Calculated properties

With GGA-PBE, we obtain for the (110) surface plane of zincblende GaSb (4.4 Å film) a theoretical smallest direct gap of 1.288 eV. As measured, bulk GaSb (sphalerite, F-43m) has a band gap of 0.7 eV.
Calculations on the (111) surface of Cs2TeI6 (Fm-3m) (20.1 Å film) with SCAN (remark: doubtful: it includes the strain energy of another functional's geometry) yield a surface energy of 0.07 J/m².